Calculated properties

| formula | system | method | remark | result |
|---|---|---|---|---|
| gaseous RuHCl3 | name: trichlorohydridoruthenium | ωB97M-V//ωB97X-D3(BJ) | a ground state's spin is unsure | Ru 4d contribution to the orbital from which the electron is removed in vertical ionisation 66 %; Cl 3p contribution to the orbital from which the electron is removed in vertical ionisation 33 %; r.m.s. radius of the orbital that loses an electron on vertical ionisation 1.6 angstrom |
| gaseous RuO2 | name: ruthenium dioxide | ωB97M-V//ωB97X-D3(BJ) | - | Ru 4d contribution to the orbital from which the electron is removed in vertical ionisation 83 %; O 2p contribution to the orbital from which the electron is removed in vertical ionisation 16 %; r.m.s. radius of the orbital that loses an electron on vertical ionisation 1.1 angstrom |
| gaseous Ru(PF3)2 | name: bis(trifluorophosphine)ruthenium | ωB97M-V//ωB97X-D3(BJ) | a ground state's spin is unsure | Ru 4d contribution to the orbital from which the electron is removed in vertical ionisation 51 %; P 3s contribution to the orbital from which the electron is removed in vertical ionisation 18 %; P 3p contribution to the orbital from which the electron is removed in vertical ionisation 16 %; F 2p contribution to the orbital from which the electron is removed in vertical ionisation 7 %; fraction of the vertically ionized orbital outside the occupied free-atom shells 7 %; r.m.s. radius of the orbital that loses an electron on vertical ionisation 1.8 angstrom |
| gaseous RuF2(CO)4 | name: tetracarbonyldifluororuthenium | ωB97M-V//ωB97X-D3(BJ) | - | Ru 4d contribution to the orbital from which the electron is removed in vertical ionisation 52 %; F 2p contribution to the orbital from which the electron is removed in vertical ionisation 34 %; O 2p contribution to the orbital from which the electron is removed in vertical ionisation 7 %; r.m.s. radius of the orbital that loses an electron on vertical ionisation 1.7 angstrom |